DFT results

| Formula | Symmetry | Case | Method | Remark | Result |
|---|---|---|---|---|---|
| (101)-oriented ThCr2Si2-type BaRu$_{2}$As$_{2}$ surface | - | 11.8 Å slab | PBEsol | - | work function 4.27 eV |
| (11-20)-oriented LaScP$_{2}$ surface | R-3m | 11.9 Å slab | WC | - | calculated band gap 0.00 eV |
| AlB$_{3}$P$_{4}$ | R3m | neutral boron vacancy (site 1 of 3), 32-atom cell, chemical potentials of the pure elements | LDA | doubtful: it includes the strain energy of another functional's geometry | formation energy 2.90 eV |
| LaRuGe | P4/nmm | neutral H interstitial, 24-atom cell, from the pure elements | r2SCAN+SOC | - | formation energy -0.66 eV |
| Fe$_{3}$Al$_{4}$ | C2/m | tin substituting for aluminum (10-fold site), 8.33% Sn doping | PBEsol+DMFT | - | largest lasting moment of a d shell in the paramagnet 1.506 μB; largest instantaneous moment of a d shell 2.120 μB |
| Fe$_{26}$Ir | Fm-3m | - | r2SCAN | - | density of states within about 0.4 eV of the Fermi level 0.854 states/eV per atom; spin polarisation near the Fermi level -58.96 %; largest spin moment on one atom 2.679 μB |
| TaNbW$_{6}$ | P4/mmm | molybdenum substituting for tantalum, 1 out of 4 | MACE-MPA-0 (machine-learned potential) | - | substitution energy 0.15 eV |
| PdBiTe | P213 | - | PBEsol | - | formation energy -0.36 eV per atom |
| UCoGa | P-62m | mercury substituting for gallium, 16.7% Hg doping | r2SCAN | doubtful | density of states within about 0.4 eV of the Fermi level 0.984 states/eV per atom; spin polarisation near the Fermi level 37.66 %; net spin moment of the cell 10.17 μB; largest spin moment on one atom 1.870 μB |
| Ti$_{2}$CrZn | P4/mmm | - | r2SCAN+SOC | - | density of states within about 0.4 eV of the Fermi level 0.973 states/eV per atom |
| CaNi$_{2}$Cu$_{4}$ | I4/mmm | gold substituting for nickel, 1 out of 8 | r2SCAN | - | density of states within about 0.4 eV of the Fermi level 0.561 states/eV per atom |
| TiRh3 | Pm-3m | (111) surface, 6.6 Å film | HSEsol | - | work function 4.78 eV |
| TiIrO4 | I41md | (110) surface, 9.3 Å film | LDA | doubtful: the gap is so narrow that the bands may be crossed or inverted | calculated smallest direct gap 0.146 eV |
| TiW2Al5 | P4/mmm | neutral Al-on-W antisite (next to 12 Al), 32-atom cell, from the pure elements | r2SCAN+SOC | - | formation energy 0.35 eV |
| Ga2Al5N7 | C2/m | (001) surface, 12.8 Å film | HSE12s | - | ionization potential 5.71 eV |
| BiHfSr₂O₆ | C2/m | - | SevenNet-0 (machine-learned potential) | - | volume 15.1 Å³ per atom |